CuV$_2$Te$_4$ (Pm) by r²SCAN → mass per unit volume 6.40 g/cc, energy relative to competing phases 40 meV atom⁻¹, cohesive energy 3.62 eV per atom, D(E$_F$) 0.44 per eV per atom
PdSb2 (Pa-3) by r2SCAN+rVV10 → mass per unit volume 8.48 g/cc, energy relative to competing phases -55 meV atom⁻¹, cohesive energy 3.70 eV per atom, D(E$_F$) 0.29 per eV per atom; vs observed: density 8.625 g/cm³ (pyrite, 298 K)